r2SCAN run on Mo finished: electron-phonon coupling constant λ = 0.421, electron mean free path (EMFP) at room temperature = 13.25 nm [measured: electron–phonon coupling constant = 0.41 (bcc, by McMillan's formula, Coulomb pseudopotential taken as 0.13)]
PBEsol run on AlB2-type VB2 [P6/mmm], +6.75% shear strain between [0001] and [11-20] finished: electron-phonon coupling constant λ = 0.331, electron mean free path (EMFP) at room temperature = 9.027 nm
PBEsol run on Cu3Au-type HfRh3 finished: electron-phonon coupling constant λ = 0.379, electron mean free path (EMFP) at room temperature = 7.698 nm
PBEsol run on CrB-type VB [Cmcm] finished: electron-phonon coupling constant λ = 0.186, electron mean free path (EMFP) at room temperature = 15.40 nm
PBEsol run on L12 ScAl3 [Pm-3m] (remark: doubtful) finished: electron-phonon coupling constant λ = 0.193
PBEsol run on Na [C2/m] finished: electron-phonon coupling constant λ = 0.191, electron mean free path (EMFP) at room temperature = 39.15 nm [measured: Na (Im-3m): electron–phonon coupling constant = 0.16 (recommended thermodynamic lambda)]
r2SCAN run on cubic TiC, at 3 GPa (remark: doubtful) finished: electron-phonon coupling constant λ = 0.202
PBEsol run on rock-salt TaC finished: electron-phonon coupling constant λ = 0.760, electron mean free path (EMFP) at room temperature = 4.754 nm [measured: electron–phonon coupling constant = 0.62]
r2SCAN run on TiSi [Fm-3m] (remark: doubtful) finished: electron-phonon coupling constant λ = 0.212, electron mean free path (EMFP) at room temperature = 10.49 nm
r2SCAN run on NaCl-type YSe finished: electron-phonon coupling constant λ = 1.068, electron mean free path (EMFP) at room temperature = 2.569 nm
PBEsol run on CsCl-type TiOs finished: electron-phonon coupling constant λ = 0.095, electron mean free path (EMFP) at room temperature = 55.19 nm
PBEsol run on A15 Mo3Si [Pm-3n] finished: electron-phonon coupling constant λ = 0.408, electron mean free path (EMFP) at room temperature = 7.636 nm
PBEsol run on omega-Ti, +0.75% shear strain between [11-20] and [0001] finished: electron-phonon coupling constant λ = 0.472, electron mean free path (EMFP) at room temperature = 3.203 nm [measured: unstrained Ti (hcp, P63/mmc): electron–phonon coupling constant = 0.38]
PBEsol run on Pd, at 15 GPa finished: electron-phonon coupling constant λ = 0.308, electron mean free path (EMFP) at room temperature = 9.069 nm
PBEsol run on K [Im-3m], -1% uniaxial strain along [110] finished: electron-phonon coupling constant λ = 0.131, electron mean free path (EMFP) at room temperature = 35.60 nm [measured: unstrained K (Im-3m): electron–phonon coupling constant = 0.13 (empirical, from tunnelling, Tc and specific heat)]
PBEsol run on C54-TiSi2 finished: electron-phonon coupling constant λ = 0.272, electron mean free path (EMFP) at room temperature = 12.39 nm